compound & symmetry & method & remark & result \\
\hline
Al6MgSc & P4/mmm & DFT (r2SCAN) & doubtful: the k-mesh, or the interpolation on it, may be too coarse & c lattice constant 4.094 Å; smallest first-neighbour distance of magnesium 2.889 Å; maximum distance from Mg to its first-shell neighbors 2.897 Å \\
Sn2Te6Zr & P-3m1 & r2SCAN+D3(BJ) & doubtful: two programs disagree under rev-vdW-DF2 & c lattice constant 20.16 Å \\